nickel germanate (Ni2GeO4) (space group Fd-3m) by r2SCAN+U, quasi-harmonic to first order → mean linear thermal expansion at 300 K by r2SCAN+U 6.0 10⁻⁶/K, mean linear thermal expansion from 300 to 1000 K by r2SCAN+U 7.5 10⁻⁶/K, mean Grüneisen parameter at 300 K by r2SCAN+U 1.18, thermal pressure coefficient at 300 K by r2SCAN+U 3.63 MPa/K